Calculated properties

[DFT (PBE)] cubic HgTe (110) surface (F-43m, cubic), film thickness 11.5 Å: calculated band gap = 0.4 eV; vs experimental value: bulk HgTe (F-43m): band gap 0.0 eV (300 K)